DFT results

[r²SCAN+rVV10] m-HfO2 (-111) slab in vacuum (P21/c, 3 cation layers), 44 Å² surface cell, 4 H2O added to each of the top and bottom faces (remark: not checked against measurements): longitudinal surface stress along the 6.69 Å edge of the surface cell (negative if compressive) = 1.22 N/m, surface stress perpendicular to the 6.69 Å cell edge (tensile positive) = 1.59 N/m, magnitude of the surface stress f_xy (x along the 6.69 Å cell edge) = 0.01 N/m